a trigonal KCaBiCl₆(0001) slab (space group P3̄1c, no. 163) was studied in DFT-r2SCAN, where its surface energy equals 0.1 J/m2.
Within DFT-r2SCAN, the (10-11) surface of ZrMn6GaSn5 (space group P-6m2) is found to have a surface energy of 1.0 J/m2.
The (411) surface of Sb (space group Im-3m) was studied in r²SCAN+rVV10 (remark: perhaps lowered by a distortion), where its surface energy equals 0.2 J/m2.
cubic W₂Fe₂₁C₆ (space group Fm3̄m, no. 225) was studied in DFT-r2SCAN, where its total magnetic moment per atom equals 1.5 Bohr magnetons per atom.
Within DFT-r2SCAN, trigonal MnTi₂S₆ (space group P3̄m1, no. 164) (remark: the magnetic order is undecided) is found to have a total magnetic moment per atom of 0.3 Bohr magnetons per atom.
a trigonal HfMn₃(0001) slab (space group P3m1, no. 156) was studied in DFT-r2SCAN, where its surface energy equals 2.0 J/m2.
trigonal BaCa₂P₂ (space group P3̄m1, no. 164) was studied in TASK, where its calculated Eg,dir^TASK − Eg,fund^TASK equals 0.01 eV.
Within Meep, on r²SCAN, cubic CaPd₃O₄ (space group Pm3̄n, no. 223) is found to have a dense L/S contrast of the mask of 99.2 % and a best focus (BF) difference between two pitches on the photomask of 6.4 nm.
Within DFT-r2SCAN, hexagonal Zr₅CdPb₃ (space group P6₃/mcm, no. 193) is found to have a compression modulus of 105 GPa.
trigonal InGeSe₃ (space group P3̄1m, no. 162) was studied in r²SCAN+rVV10, where its compression modulus equals 32 GPa.
Zr2TaC3 (space group I4/mmm) was studied in isotropic Eliashberg theory in r²SCAN, where its isotropic Migdal–Eliashberg critical temperature equals 2.3 K.
Within r²SCAN+rVV10, orthorhombic La₄GeTe₃ (space group Cmmm, no. 65) is found to have a photon-energy span of the optically clear window above the lowest-lying plasmon mode of 0.00 eV, a photon-energy span of the hyperbolic band of 0.00 eV, a metric chroma (C*) of 1, a L* value of 59.1, a CIELAB red–green component of -1 and a color coordinate b* of 1.